Simulation summary

NbSe2 (P63/mmc, #194), substitutional As on the Nb site (site 1 of 2), substitution level 1/12
functional: r²SCAN+D3(BJ)
density of states within about 0.4 eV of the Fermi level: 0.594 states/eV per atom

Cu3Au-type Ir3Ti
functional: optB86b-vdW
density of states within about 0.4 eV of the Fermi level: 0.741 states/eV per atom

Al2ScLa (Fm-3m, #225), substitutional Mn on the Sc site, substitution level 1/8
functional: PET-OMat-S (machine-learned potential)
substitution energy: 1.44 eV

NiZrMg (P-62m, #189)
functional: HSE06
volume: 17.2 Å³/atom

Rh2BaF12 (P-1, #2), substitutional Cl on the F site (site 2 of 6), substitution level 1/24
functional: HSE06+D3(BJ)
computed widest gap near the Fermi level: 1.513 eV
computed gap between filled and empty levels: 1.119 eV
net spin moment of the cell: 8 μB
largest spin moment on one atom: 1.149 μB

InSbTe2 (R-3m), (10-10) surface, 7.7 Å film
functional: WC
remark: doubtful: it includes the strain energy of another functional's geometry
surface energy: 0.42 J/m2

YRh2As2 (P4/nmm), neutral Rh interstitial, 30-atom cell
functional: r²SCAN-L
density of states within about 0.4 eV of the Fermi level: 0.545 states/eV per atom

Bi5AuCa8 (I-4, #82), neutral Ca antisite on the Bi site (site 2 of 2), 28-atom supercell, elemental reference states
functional: PBEsol
formation energy: 2.95 eV